Calculated properties

## the gas-phase dissociative ionization e⁻ + TiCl(OEt) → Ti(OEt)⁺ + Cl + 2 e⁻
r2SCAN-D4//ωB97X-D3(BJ) results
remark: not checked against measurements
thermochemical reaction threshold ΔE(0 K): 11.26 eV